Calculations on SiSn (Pmm2) with r2SCAN meta-GGA yield a formation energy from the elements of 0.15 eV per atom. With PBE+U, we obtain for Sm3FeO6 (Cmc21) a formation energy from the elements of -3.35 eV per atom. Calculations on TaNbCN (P3m1) with TPSS (remark: doubtful: it includes the strain energy of another functional's geometry) yield a formation energy from the elements of -0.64 eV per atom. With DFT (PBE), we obtain for SnSiC₂ (P4̄m2) a formation energy from the elements of 0.35 eV per atom. With DFT-LDA, we obtain for KNbS₃ (R3m) a formation energy from the elements of -1.23 eV per atom. With MACE-MPA-0 (machine-learned potential), we obtain for Sc₂CO (R3̄m) a formation energy from the elements of -1.99 eV per atom. Calculations on SnPt₃SSe₇ (Pm) with DFT (PBE) (remark: doubtful: it includes the strain energy of another functional's geometry) yield a formation energy from the elements of -0.34 eV per atom. With r2SCAN+D3(BJ)-ATM, we obtain for In₃GaO₆ (R3̄) (ordered, space group R3̄, 12% unlike pairs) a formation energy from the elements of -1.89 eV per atom. In experiments on NbC (Fm-3m), the formation enthalpy is -33.7 kcal/mol (cubic face-centered). Calculations on rock-salt niobium monocarbide with SevenNet-0 (machine-learned potential) yield a formation energy from the elements of -0.52 eV per atom. When TeO2 (P41212) is measured, the formation enthalpy is -77.69 kcal/mol (298 K). With DFT (PBEsol), we obtain for α-tellurium dioxide a formation energy from the elements of -1.12 eV per atom. Calculations on CsCoHfF₇ (Cmcm) with PBE+U yield a formation energy from the elements of -3.43 eV per atom. Calculations on Sr₂HfTiO₆ (Amm2) with DFT-LDA yield a formation energy from the elements of -3.66 eV per atom. Calculations on Ga₂GeSiO₇ (Cm) with r2SCAN meta-GGA (remark: doubtful: it includes the strain energy of another functional's geometry) yield a formation energy from the elements of -2.20 eV per atom. With DFT (PBEsol), we obtain for PdAs2O6 (P-31m) a formation energy from the elements of -1.01 eV per atom. Calculations on YLuO3 (R32) with SevenNet-0 (machine-learned potential) yield a formation energy from the elements of -3.62 eV per atom. Calculations on Pt₃Al₄ (C2/m) with r2SCAN meta-GGA (remark: doubtful: it includes the strain energy of another functional's geometry) yield a formation energy from the elements of -0.81 eV per atom.